First-principles data

La2Sn in I4/mmm | DFT (r2SCAN) | interband ε_2 at 0.5 eV: 42 | interband ε_2 at 0.75 eV: 43 | interband ε_2 at 1 eV: 34 | interband ε_2 at 1.25 eV: 31 | interband ε_2 at 1.5 eV: 25 | interband ε_2 at 2 eV: 22
KNaAg2I4 in I222, #23 | r2SCAN+rVV10 | average volume per atom: 36.2 Å^3/atom
Li7MnN4 in P42/nmc, #137 | DFT (r2SCAN) | occupation n_3d per Mn atom: 5.1 | barycentre of the filled part of the Mn 3d band referenced to the valence band edge E_v: -4.03 eV | occupation n_2p per N atom: 4.6 | barycentre of the filled part of the N 2p band referenced to the valence band edge E_v: -3.22 eV
MnFeZn in I4mm, #107 | DFT (r2SCAN) | average volume per atom: 13.3 Å^3/atom
Cu5Te2S2 in C2/m, #12 | DFT (r2SCAN) | average Cu Bader charge: 0.39 e | average Te Bader charge: -0.14 e | average S Bader charge: -0.84 e
ErSnGe in Cmcm, #63 | DFT (r2SCAN) (remark: 4f levels left out) | calculated electronic band gap E_g with SOC included: 0.00 eV
La2AgAu in Pm, #6 | DFT (r2SCAN) | unscreened plasma energy of the conduction electrons: 3.54 eV | minimum unscreened ħω_p over polarizations: 3.44 eV | energy of the lowest plasmon mode: 11.24 eV | Q_LSP (−ε′/ε″) at 633 nm: 0.86 | solar absorptivity of the opaque material: 38 % | visible light transmission (VLT) through a 10 nm film: 44 %
Ba4Fe2PtO10 in Cmce, #64 | r2SCAN+U | effective mass of electrons: 5.10 m0
C15H9I2N in P-1, #2 | hybrid DFT (HSE06) | calculated minimum direct band gap: 3.55 eV | calculated electronic band gap E_g with SOC included: 3.44 eV | calculated lowest direct energy gap with spin–orbit effects: 3.44 eV
ScZrNiSi2 in C2/m | DFT (r2SCAN) | closest Ni–Si contact distance: 2.27 angstrom | closest Sc–Si contact distance: 2.71 angstrom | closest Zr–Si contact distance: 2.78 angstrom
GaGeBr in Cmcm, #63 | r2SCAN+rVV10 | in-plane electron mass: 0.091 m0 | electron DOS mass m_de: 0.14 m0 | effective density of states in the conduction band at 300 K: 1.3e+18 per cm³ | energy difference between the first and second conduction bands: 0.15 eV | hole effective mass m_p*: 0.16 m0 | in-plane hole effective mass: 0.11 m0
Cs2EuF5 in C2/m, #12 | DFT (r2SCAN) | electron DOS mass m_de: 15 m0 | effective density of states in the conduction band at 300 K: 1.4e+21 per cm³ | ΔE to next CB (same spin): 0.00 eV | opposite-spin CB edge relative to the overall CB minimum: 3.72 eV | m_dh*: 21 m0 | hole effective density of states (Nv) at 300 K: 2.4e+21 per cm³